Simulation summary

Formula & Symmetry & Case & Functional & Remark & Result \\
\hline
NaO & Cmce & - & N12-SX & - & theoretical electronic band gap 4.60 eV \\
Pt$_{2}$Se$_{3}$ & C2/m & - & r2SCAN+D3(BJ) & - & a-axis lattice constant 6.475 angstrom; lattice constant b 3.739 angstrom; lattice parameter c 16.77 angstrom \\
RbAgBr$_{3}$ & I4/m & neutral point defect O$_{\mathrm{i}}$, 30-atom host supercell & HSE06 & - & DOS within ~0.4 eV of E$_{F}$ 0.199 states/eV per atom \\
Ge$_{4}$C & P$\bar{1}$ & point defect As$_{\mathrm{Ge}}$ (site 4 of 4), substituted fraction x = 1/24 & LDA & - & DOS within ~0.4 eV of E$_{F}$ 0.118 states/eV per atom \\
TiPdTe$_{4}$ & P$\bar{3}$m1 & point defect Ni$_{\mathrm{Pd}}$, substituted fraction x = 1/4 & r2SCAN+rVV10 & - & ΔE$_{sub}$ 0.19 eV \\
CaCo$_{2}$Si$_{2}$N & I4/mmm & - & r2SCAN+rVV10 & - & heat of formation -0.76 eV atom⁻¹ \\
Mg2Y3 & P4/mmm & (110) surface, 10.4 Å film & PBEsol & - & surface energy per unit area 1.02 J/m2 \\
RaCaScSbO$_{6}$ & F$\bar{4}$3m & - & r2SCAN-L & doubtful: the cell and its end members may not have kept one structure & formation energy referenced to the Fm$\bar{3}$m phases of Ra$_{2}$ScSbO$_{6}$ and Ca$_{2}$ScSbO$_{6}$ 24.97 meV/atom \\
TiAgCu$_{4}$ & F$\bar{4}$3m & neutral point defect V$_{\mathrm{Cu}}$, 24-atom host supercell & PBEsol & - & DOS within ~0.4 eV of E$_{F}$ 0.602 states/eV per atom \\
As2OSeS & C2/m & - & SevenNet-0+D3(BJ) (machine-learned potential) & - & highest Γ-point phonon frequency of the simulation cell 610.8 cm-1 \\
Hf$_{2}$Rh$_{6}$C (111) & Fm$\bar{3}$m & 9.2 Å thick film & HSE12 & doubtful: it includes the strain energy of another functional's geometry & surface energy per unit area 2.55 J/m2 \\
SrV$_{2}$O$_{6}$ & C2/m & - & PET-OMAD-S+D3(BJ) (machine-learned potential) & - & bulk modulus 90 GPa \\
Sc3Cu4Sn2 & P31m & neutral Sc vacancy, 27-atom cell, from the pure elements & PET-OMAD-S (machine-learned potential) & - & E$_{f}$ 2.42 eV \\
ZrNbN$_{2}$ & P6$_{3}$mc & - & PBEsol & - & heat of formation -1.47 eV atom⁻¹ \\
CaPd$_{2}$Ag$_{4}$ & I4/mmm & neutral point defect Ag$_{\mathrm{i}}$, 28-atom cell, μ$_{i}$ = μ$_{i}$(pure element) & optB86b-vdW & doubtful: it includes the strain energy of another functional's geometry & E$_{f}$ 2.51 eV \\
SnSi$_{3}$C (010) & Imm2 & 7.5 Å thick film & r2SCAN & - & surface energy per unit area 1.53 J/m2 \\
Al$_{8}$Ge & I4/mmm & neutral point defect Ge$_{\mathrm{Al}}$ (next to 11 Al and 1 Ge), Ge-rich limit, 27-atom supercell & MS2 & doubtful: it includes the strain energy of another functional's geometry & E$_{f}$ 0.30 eV \\
Sn$_{3}$P$_{4}$ & R$\bar{3}$m & - & AM05 & - & DOS within ~0.2 eV of E$_{F}$ 0.244 states/eV per atom \\
NiPdAl$_{2}$ & P2$_{1}$ & - & PBEsol+DMFT & - & largest local d moment surviving at long times in the paramagnet 0.037 μB; largest instantaneous d-shell moment m$_{inst}$ 0.949 μB; QP mass enhancement 1.109 \\
orthorhombic BeSiN2 & Pna21 & Mg substituting for Si, 1 in 16 & r2SCAN & - & a-axis lattice constant 4.995 angstrom; lattice constant b 5.767 angstrom; lattice parameter c 4.687 angstrom; mean dopant–neighbour distance over the 4 closest atoms 1.988 angstrom; ΔV$_{atom}$/V$_{atom}$ 1.249 % \\
Mn$_{4}$Al$_{3}$ & - & (001) surface slab, roughly 10 Å in thickness, a {100} face of the cubic parent, outermost aluminum substituted with indium & LDA & - & DOS within ~0.2 eV of E$_{F}$ 1.012 states/eV per atom; largest local spin magnetic moment μ$_{spin}$ 0.000 μB; near-E$_{F}$ spin polarization 11.83 % \\
L12 MnPd$_{3}$ (111) & - & 11.1 Å thick film & LDA & - & E$_{vac}$ − E$_{F}$ 5.23 eV \\
NbPtGe (001) & Pnma & 11.2 Å thick film & r2SCAN & - & mean nearest-neighbour distance 2.548 angstrom; distance between the top and bottom atomic planes of the slab 10.05 angstrom; minimum interatomic distance 2.447 angstrom \\
BaSi$_{2}$ & R$\bar{3}$m & point defect Sr$_{\mathrm{Ba}}$, substituted fraction x = 1/8 & PBEsol+D3(BJ) & doubtful: it includes the strain energy of another functional's geometry & ΔE$_{sub}$ -0.03 eV \\